Computed values

fluorinated (0001)-oriented alpha-phase Al2O3, fluorine areal density 10.2×10¹⁴ cm⁻², reaction Al(acac)* + F* + Hacac(g) → Al(acac)2* + HF(g) at a top Al atom (originally bonded to 3 F and 3 O), rebuilt surface structure, A_cell = 1.37 nm² | ωB97M-V//r2SCAN+rVV10 (remark: not checked against measurements; crowded by its periodic images; the surface has many rebuilt forms, and lower ones may exist) | reaction energy of the ligand's uptake: -0.63 eV